Calculated properties

DFT (r2SCAN) predicts that RaZnO₂ (P3₁21) has an atomic volume of 17.7 Å³/atom.
DFT (r2SCAN) gives Hf2Mo3Si4 (P21/c) an atomic volume of 15.4 Å³/atom.
DFT (r2SCAN) gives Eu₂AlSbO₇ (Imma) an atomic volume of 12.1 Å³/atom.
DFT (r2SCAN) predicts that Au2ZnSn (P21/m) has an atomic volume of 19.2 Å³/atom.
DFT (r2SCAN) predicts that K₃Cm(AsO₄)₂ (P2₁/m) has an atomic volume of 15.6 Å³/atom.
r2SCAN+rVV10 predicts that BaCuAs (P6̄m2) has an atomic volume of 24.6 Å³/atom.
DFT (r2SCAN) gives Ca₄Ag₂N (I4₁/amd) an atomic volume of 23.8 Å³/atom.
r2SCAN+rVV10 predicts that C12H11Cl2MnN5O (Cc) has an atomic volume of 10.8 Å³/atom.
DFT (r2SCAN) predicts that Cu₂Al (Cmcm) has an atomic volume of 12.3 Å³/atom.
DFT (r2SCAN) gives NaCrPaS₄ (Imma) an atomic volume of 23.0 Å³/atom.
r2SCAN+rVV10 predicts that C₁₂H₂₀Si₂ (C222₁) has an atomic volume of 9.4 Å³/atom.
DFT (r2SCAN) gives Tl₄PaNp₃O₁₂ (C2/m) an atomic volume of 16.3 Å³/atom.
r2SCAN+rVV10 gives Cs₂NbCl₆ (I4/mmm) an atomic volume of 29.7 Å³/atom.
r2SCAN+rVV10 predicts that Ag₂MgSbS₄ (I4̄) has an atomic volume of 24.2 Å³/atom.
DFT (r2SCAN) predicts that Cu5Ge2 (R3m) has an atomic volume of 13.3 Å³/atom.
DFT (r2SCAN) predicts that GaNpO (Pmmn) has an atomic volume of 17.7 Å³/atom.
DFT (r2SCAN) predicts that Ta₂WRh (P4/mmm) has an atomic volume of 16.3 Å³/atom.
r2SCAN+rVV10 predicts that copper(II) bromide (CuBr₂) (C2/m) has an atomic volume of 25.6 Å³/atom.
DFT (r2SCAN) predicts that CuMnCrSe₄ (Imma) has an atomic volume of 20.1 Å³/atom.
DFT (r2SCAN) gives Hf₄Zn₃Al (Pmm2) an atomic volume of 18.3 Å³/atom.
r2SCAN+U gives Mn₂SiO₅ (Pnnm) an atomic volume of 12.2 Å³/atom.
r2SCAN+U+rVV10 predicts that Tl3Mn2GeCl9 (P-3m1) has an atomic volume of 25.8 Å³/atom.
DFT (r2SCAN) gives TlAsOF4 (P21/c) an atomic volume of 15.6 Å³/atom.
r2SCAN+U+rVV10 gives manganese(II) bromide (MnBr₂) (R3̄m) an atomic volume of 26.9 Å³/atom.
r2SCAN+U+rVV10 gives LiTlMnCl4 (P21/m) an atomic volume of 23.7 Å³/atom.
r2SCAN+rVV10 gives KAg₂RhCl₆ (R3̄) an atomic volume of 25.9 Å³/atom.
DFT (r2SCAN) gives Th₂(CN₂)N₂ (I4/mmm) an atomic volume of 16.5 Å³/atom.
DFT (r2SCAN) gives Y3CrPt12 (P4/mmm) an atomic volume of 16.6 Å³/atom.
DFT (r2SCAN) predicts that In₃PaF₈ (Pm3̄m) has an atomic volume of 18.8 Å³/atom.
DFT (r2SCAN) predicts that Pu₂(CN₂)₃ (C2/m) has an atomic volume of 13.9 Å³/atom.
DFT (r2SCAN) predicts that Cu₆Zn₂Ga (C2/m) has an atomic volume of 12.2 Å³/atom.
r2SCAN+rVV10 predicts that KPaCl₆ (C2/m) has an atomic volume of 30.9 Å³/atom.